DFT results

compound & space group & functional & volume per atom [Å3/atom] \\
\hline
Zr-Fe-Rh-Tl compound ZrFeRhTl & F-43m & DFT (PBEsol) & 16.1 \\